DFT results

Crystal & System & Method & Remark & Basal-plane static dielectric constant at fixed strain & ε$_{33}$^S (static) \\
\hline
wurtzite Al$_{0.75}$Sc$_{0.25}$N with 4.17% Ca and 4.17% Hf on the cation sublattice & cell and ions relaxed to zero stress, single Al$_{32}$Sc$_{12}$Hf$_{2}$Ca$_{2}$N$_{48}$ SQS cell & r2SCAN+rVV10 & - & 9.48 & 12.87 \\
wurtzite ZnO doped with 25% Be on the cation sites & (0001) film, +1% epitaxial strain, one Zn$_{36}$Be$_{12}$O$_{48}$ SQS supercell & GGA-PBEsol & not checked against measurements & 9.56 & 10.58 \\
wurtzite AlN with Y on 8.33% of the cation sites, with the dopants filling whole columns along c & stress-free, Al44Y4N48 cell & LDA & - & 8.87 & 10.32 \\
wurtzite Al$_{0.67}$Sc$_{0.33}$N doped with 50% Ga on the cation sites & cell and ions relaxed to zero stress, single Ga$_{24}$Sc$_{16}$Al$_{8}$N$_{48}$ SQS cell & HSE06 & - & 10.01 & 12.62 \\
wurtzite Al$_{0.67}$Sc$_{0.33}$N doped with 33.3% Ga on the cation sites & cell and ions relaxed to zero stress, single Sc$_{16}$Al$_{16}$Ga$_{16}$N$_{48}$ SQS cell & LDA & - & 10.37 & 13.46 \\
wurtzite GaN with Mg on 8.33% of the cation sites and Si on 8.33% of the cation sites & stress-free, one quasi-random Ga40Mg4Si4N48 cell & r²SCAN & not checked against measurements & 9.65 & 10.70 \\
wurtzite GaN with Zn on 18.8% of the cation sites and compensating vacancies on 6.25% of the N sites & stress-free, one quasi-random Ga39Zn9N45 cell & r²SCAN & not checked against measurements & 9.72 & 10.96 \\
wurtzite ZnO doped with 4.17% Ca on the cation sites & cell and ions relaxed to zero stress, single Zn$_{46}$Ca$_{2}$O$_{48}$ SQS cell & HSE06 & not checked against measurements & 8.10 & 9.10 \\
wurtzite ZnO with 16.7% Li and 16.7% Y on the cation sublattice & cell and ions relaxed to zero stress, single Zn$_{32}$Li$_{8}$Y$_{8}$O$_{48}$ SQS cell & HSE06 & not checked against measurements & 9.72 & 12.93 \\
wurtzite ZnO with Ti on 4.17% of the cation sites and compensating vacancies on 4.17% of the cation sites & stress-free, one quasi-random Zn44Ti2O48 cell & r2SCAN+rVV10 & not checked against measurements & 8.76 & 10.26 \\
wurtzite AlN with 8.33% Ca and 8.33% Hf on the cation sublattice & (0001) film, +1% epitaxial strain, one Al$_{40}$Ca$_{4}$Hf$_{4}$N$_{48}$ SQS supercell & r2SCAN+rVV10 & not checked against measurements & 8.88 & 11.25 \\
wurtzite GaN with 16.7% Zn and 16.7% Zr on the cation sublattice & (0001) film, -2% epitaxial strain, one Ga$_{32}$Zn$_{8}$Zr$_{8}$N$_{48}$ SQS supercell & LDA & not checked against measurements & 11.36 & 14.04 \\
w-AlN with mutually compensating cation and nitrogen vacancies (2.08% and 2.08% of the respective sublattices) & fully relaxed Al$_{47}$N$_{47}$ supercell & r2SCAN+rVV10 & - & 7.84 & 10.12 \\
wurtzite GaN doped with 50% Sc on the cation sites & (0001) film, -3% epitaxial strain, one Ga$_{24}$Sc$_{24}$N$_{48}$ SQS supercell & GGA-PBEsol & not checked against measurements & 11.33 & 13.51 \\
wurtzite GaN doped with 4.17% B on the cation sites & (0001) film, +1% epitaxial strain, one Ga$_{46}$B$_{2}$N$_{48}$ SQS supercell & r2SCAN+rVV10 & not checked against measurements & 10.01 & 10.74 \\
wurtzite AlN doped with 4.17% B on the cation sites & (0001) film, -2% epitaxial strain, one Al$_{46}$B$_{2}$N$_{48}$ SQS supercell & GGA-PBEsol & not checked against measurements & 8.11 & 9.58 \\
wurtzite GaN with Sc on 33.3% of the cation sites, with the dopants filling adjacent basal planes in turn & stress-free, Ga32Sc16N48 cell & r²SCAN & not checked against measurements & 11.01 & 11.89 \\
wurtzite Al$_{0.75}$Sc$_{0.25}$N doped with 2.08% Y on the cation sites & cell and ions relaxed to zero stress, single Al$_{35}$Sc$_{12}$YN$_{48}$ SQS cell & HSE06 & - & 9.05 & 12.08 \\
wurtzite AlN with Zn on 25% of the cation sites and Ge on 25% of the cation sites & stress-free, one quasi-random Al24Zn12Ge12N48 cell & LDA & - & 9.57 & 10.57 \\
wurtzite AlN with Li on 16.7% of the cation sites and V on 16.7% of the cation sites & stress-free, one quasi-random Al32Li8V8N48 cell & HSE06 & only r2SCAN+rVV10 found the lowest electronic state & 15.31 & 17.70 \\
wurtzite Al$_{0.75}$Sc$_{0.25}$N carrying Zn on the cation sublattice at 4.17% site occupancy and O on the anion sublattice at 4.17% site occupancy & cell and ions relaxed to zero stress, single Al$_{34}$Sc$_{12}$Zn$_{2}$N$_{46}$O$_{2}$ SQS cell & LDA & - & 9.52 & 12.67 \\
wurtzite AlN doped with 16.7% B on the cation sites & cell and ions relaxed to zero stress, single Al$_{40}$B$_{8}$N$_{48}$ SQS cell & r²SCAN & - & 8.73 & 10.12 \\
wurtzite Ga$_{0.75}$Sc$_{0.25}$N doped with 4.17% Gd on the cation sites & cell and ions relaxed to zero stress, single Ga$_{34}$Sc$_{12}$Gd$_{2}$N$_{48}$ SQS cell & r2SCAN+rVV10 & not checked against measurements & 10.72 & 13.11 \\
wurtzite GaN with Lu on 16.7% of the cation sites & (0001) film at 0% biaxial strain, one quasi-random Ga40Lu8N48 cell & r²SCAN & not checked against measurements & 10.13 & 11.76 \\
wurtzite Al$_{0.75}$Sc$_{0.25}$N doped with 25% Ga on the cation sites & cell and ions relaxed to zero stress, single Al$_{24}$Sc$_{12}$Ga$_{12}$N$_{48}$ SQS cell & LDA & - & 9.83 & 12.45 \\
wurtzite Al$_{0.67}$Sc$_{0.33}$N with 4.17% Ca and 4.17% Si on the cation sublattice & cell and ions relaxed to zero stress, single Al$_{28}$Sc$_{16}$Si$_{2}$Ca$_{2}$N$_{48}$ SQS cell & r2SCAN+rVV10 & - & 9.71 & 12.88 \\
wurtzite AlN doped with 33.3% La on the cation sites & (0001) film, +3% epitaxial strain, one Al$_{32}$La$_{16}$N$_{48}$ SQS supercell & r²SCAN & not checked against measurements & 16.59 & 19.62 \\
wurtzite GaN with Ca on 16.7% of the cation sites and Ti on 16.7% of the cation sites & stress-free, one quasi-random Ga32Ca8Ti8N48 cell & r2SCAN+rVV10 & not checked against measurements & 11.67 & 13.84 \\
wurtzite GaN doped with 4.17% Sb on the cation sites & cell and ions relaxed to zero stress, single Ga$_{46}$Sb$_{2}$N$_{48}$ SQS cell & LDA & not checked against measurements & 11.87 & 13.35 \\
wurtzite AlN with 8.33% Mg and 8.33% Ti on the cation sublattice & (0001) film, -1% epitaxial strain, one Al$_{40}$Mg$_{4}$Ti$_{4}$N$_{48}$ SQS supercell & LDA & not checked against measurements & 8.78 & 11.13 \\
wurtzite Al0.75Sc0.25N with Zn on 2.08% of the cation sites and O on 2.08% of the anion sites & stress-free, one quasi-random Al35Sc12ZnN47O cell & GGA-PBEsol & - & 9.67 & 12.75 \\
wurtzite AlN carrying Mg on the cation sublattice at 8.33% site occupancy and O on the anion sublattice at 8.33% site occupancy & cell and ions relaxed to zero stress, single Al$_{44}$Mg$_{4}$N$_{44}$O$_{4}$ SQS cell & LDA & - & 7.95 & 9.63 \\